First-principles data

Q: What does ωB97M(2)//PBE0-D3(BJ) give for the gas-phase reaction Si(CF3)(OMe)3 → Si(OMe)3 + CF3?
A: The bond dissociation enthalpy at 298 K is 397.0 kJ/mol.

Q: What does HSE06 give for the C$_{i}$–Sb$_{Si}$ pair in diamond cubic silicon (charge 0, spin 1/2, about Cs symmetry, nucleus: C with 3 Si at 1.77 to 1.80 Å, part of the defect, 1.77 Å from the atom with the most spin) (remark: rough, as it's sensitive to the k-mesh)?
A: The principal ¹³C hyperfine coupling constant of smallest magnitude is -0.38 MHz, the intermediate-magnitude principal value of the ¹³C hyperfine tensor is 0.46 MHz, the ¹³C hyperfine principal value A$_{zz}$ (largest in magnitude) is 5.26 MHz and the core contribution to A$_{iso}$(¹³C) is -0.83 MHz.

Task: estimate the LDA result for P21/c HfO$_2$ with 3.12% of the cations replaced by Sr, charge-balanced by O vacancies at 1.56% site concentration (0% biaxial strain relative to the polar phase's (111) plane, lowest-energy orientation for this phase, one Hf$_{31}$SrO$_{63}$ SQS cell) (remark: not checked against measurements; the monoclinic phase is strongly distorted).
Answer: ΔE vs. polar Pca21 film 63.3 meV per formula unit

Q: What does HSE06-D3(BJ)//r2SCAN+rVV10 give for the reaction O-H* + Hf(NMe2)4 → O-Hf(NMe2)3* + HNMe2 (Hf(NMe2)4 = tetrakis(dimethylamido)hafnium) at a full inhibitor layer of (dimethylamino)trimethylsilane (bound by SiMe3(NMe2) + H* → SiC3H9* + C2H7N; 2.5 per nm²), less one molecule per cell, on amorphous HfO2 with 6.7 OH per nm² (1.19 nm² cell) (remark: not checked against measurements; from a constrained structure, not a true saddle; one patch of a glass that a learned potential made)?
A: The saddle-point energy relative to the isolated reactants is -1.22 eV and the ΔE‡ shift of the TS level by the inhibitor (inhibited − uninhibited, best site on each) is 0.84 eV.

Task: estimate the a collision-limit estimate on PBE0-D3(BJ) result for the gas-phase reaction SnMe3(SMe) → SnMe3 + SMe (remark: not checked against measurements).
Answer: log10 of the upper limit to the high-pressure-limit rate constant (s⁻¹) at 200 °C -14.2, log10 of the upper limit to the high-pressure-limit rate constant (s⁻¹) at 300 °C -8.5 and log10 of the upper limit to the high-pressure-limit rate constant (s⁻¹) at 400 °C -4.5

Task: estimate the r2SCAN-D4//ωB97X-D3(BJ) result for dissociative electron attachment to gas-phase TaF$_5$(AsH$_3$) producing TaF$_5$⁻ and AsH$_3$ (remark: not checked against measurements).
Answer: reaction threshold energy from thermochemistry at 0 K -0.62 eV

Q: What does PBE0-D3(BJ)//ωB97X-D3(BJ) give for the H-loss channel forming TiF$_3$⁻ in DEA to gaseous TiHF$_3$ (remark: not checked against measurements)?
A: The reaction threshold energy from thermochemistry at 0 K is 1.37 eV.

Q: What does rev-vdW-DF2//r2SCAN+rVV10 give for the reaction Zn* + 2 F* → Zn vacancy + ZnF2(g) at a top Zn atom (originally bonded to 5 F) on (110)-oriented ZnF$_2$ surface (surface unit cell of 1.65 nm²) (remark: not checked against measurements)?
A: The E$_{des}$(etch product) is 3.09 eV.

Task: estimate the harmonic transition-state theory on rev-vdW-DF2 result for the reaction Ta(N(CH3)2)5(NH2)* → Ta(N(CH3)2)4(NH2)* + N(CH3)2* on N-terminated ε-TaN(10-11) (remark: this method missed its lab check on barriers).
Answer: log10 of the rate constant of the forward reaction in s⁻¹ at 200 °C 10.2, log10 of the rate constant of the forward reaction in s⁻¹ at 300 °C 10.7, log10 of the rate constant of the forward reaction in s⁻¹ at 400 °C 11.0 and log10 of the site-normalized backward rate constant in s⁻¹ at unit coverages, 300 °C -13.9

Q: What does binary-encounter-Bethe (BEB) theory on Hartree-Fock orbitals with an ωB97M-V threshold give for gaseous C2H4 (name: ethylene) (remark: not checked against measurements)?
A: The E(σ$_{max}$) for electron-impact ionization is 74 eV.

Q: What does BEEF-vdW on rescaled rev-vdW-DF2 geometries give for a single Ag_Mo defect on a site 4.0 Å under the stepped (321) surface of Mo (remark: the same calculation in rev-vdW-DF2 missed its lab check on pure metals)?
A: The E$_f$(Ag_Mo) with respect to solid Ag and Mo is 1.98 eV.

Q: What does r2SCAN give for Ge diffusion along the Σ5 (310)[001] symmetric tilt grain boundary in fcc Au (remark: this method missed its lab check)?
A: The sum of migration energy along [1-30] and any defect formation energy is 0.64 eV.

Q: What does HSE06 give for an N vacancy near the interface of Si$_3$N$_4$ on the polar faces of GaN (5.3 Å into amorphous Si$_3$N$_4$ from interface 2 (N face, (000-1), of GaN), site bonded to 3 Si) (remark: one site in one model)?
A: The total spin magnetization in charge state +2 is 1 μB, the shortest Si–Si internuclear distance across the vacancy with defect charge q = +2 is 3.14 Å and the peak single-atom spin from Hirshfeld population analysis, on Si, in the +2 charge state is 0.51 μB.

Q: What does PBEsol (partly with r2SCAN force constants) + T-matrix and Boltzmann transport give for vanadium on the zinc site in indium gallium zinc oxide (#160) (modeled as ordered, 1 x 10^20 defects per cm^3 of charge +3, ignoring phonon scattering by free carriers, mean over all directions) (remark: the same calculation in r2SCAN missed its lab check on dopants that give free carriers; the defect's scattering is probably a little low; the real, disordered material conducts heat much less well)?
A: The κ$_{lat}$ at 300 K with the defect modeled as a pure force-constant perturbation is 16.8 W/m-K.

Q: What does rev-vdW-DF2 give for SiCl$_2$/C49-TiSi$_2$(021) (Si-terminated, a < c < b) (remark: this method missed its lab check)?
A: The ΔE$_{ads}$ (negative for stable adsorption) is -2.13 eV and the E$_f$ [HCl(g)/SiH$_4$(g)/H$_2$(g) reference] is -2.33 eV.

Q: What does HISS give for a self-trapped hole center in the peroxide configuration (q = +2) in amorphous In-Ga-Zn oxide (1:1:4 cation ratio) (within a few angstroms of one oxygen site at the valence band top, originally bonded to zinc at 1.86 and 1.89 Å and indium at 1.97 Å, Fermi level at the conduction band bottom, relative to the film without the defect) (remark: a learned potential made the glass; not checked against measurements, and a related check on crystals missed; one site in one model)?
A: The defect formation energy E^f[X^q] for q = +2 is 4.94 eV.